titanium iridium oxide TiIr₂O₇ (P2₁/c) by r2SCAN+rVV10 -> maximum magnetic moment on an individual atom 0.28 μB, volume magnetization μ_0M 0.00 T, absolute value of the spin polarization at E_F 0.00 %, energy of the lowest non-ferromagnetic order relative to the ferromagnetic state -17 meV per magnetic atom
manganese rhodium phosphide Mn₂Rh₁₂P₇ (P-6) by a learned potential, on a structure that the potential relaxed and DFT didn't -> MLIP-relaxed volume (no DFT relaxation) 13.63 Å3/atom, ΔE_f with both energy and relaxation from an ML potential instead of DFT -0.696 eV per atom, MLP-predicted formation energy with respect to competing phases for a structure relaxed by the MLP only, without DFT 48 meV/atom
PtSb₂Si (P3₁) by r2SCAN+rVV10 -> magnetization M 0.00 μB per atom
hexagonal antiperovskite Ba₃NSb (P6₃/mmc) by HSE -> calculated bandgap 1.48 eV
Sr12Pb4Po3Te13 (R-3m) by r2SCAN+rVV10 -> volume per atom 36.8 Å3/atom
copper cobalt scandium oxide Cu₂CoScO₅ (Cmce) by r2SCAN+U -> maximum magnetic moment on an individual atom 0.64 μB, volume magnetization μ_0M 0.00 T, energy of the lowest non-ferromagnetic order relative to the ferromagnetic state -13 meV per magnetic atom
AlBa₂LiMo₂O₁₂Sr₂ (I4₁/amd) by HSEsol -> E_f -2.74 eV per atom
BaFeTe3 (Amm2) by r²SCAN (remark: the magnetic order is undecided) -> magnetization M 0.00 μB per atom